Calculated properties

compound, symmetry, case, theory, density of states N(E) averaged over approximately EF ± 0.2 eV [states/eV per atom]
C49-titanium disilicide, -, "(1 1 0) face, thickness t = 13.6 Å", r2SCAN, 0.339
hexagonal UOs2, "P63/mmc, no. 194", "(10-10) face, thickness t = 9.3 Å", HSE06, 1.171
trigonal PdPt2NiGe2, "P3m1, no. 156", "(11-20) face, thickness t = 6.0 Å", PBEsol, 0.697
tetragonal BaPt4Si4, "I4/m, no. 87", "(1 0 0) face, thickness t = 16.9 Å", HSE06, 0.223